Calculated properties

| compound | system | theory | remark | electron binding energy of occupied level 16, numbered downward from the highest with degenerate levels taken together [eV] | electron binding energy of occupied level 17, numbered downward from the highest with degenerate levels taken together [eV] | electron binding energy of occupied level 18, numbered downward from the highest with degenerate levels taken together [eV] | electron binding energy of occupied level 19, numbered downward from the highest with degenerate levels taken together [eV] | electron binding energy of occupied level 20, numbered downward from the highest with degenerate levels taken together [eV] | electron binding energy of occupied level 21, numbered downward from the highest with degenerate levels taken together [eV] |
|---|---|---|---|---|---|---|---|---|---|
| gaseous AsPhCl2 | name: dichloro(phenyl)arsine | G0W0@ωB97X-D3(BJ)//ωB97X-D3(BJ) | not checked against measurements | 20.1 | 20.4 | 24.0 | 24.7 | 25.9 | 26.9 |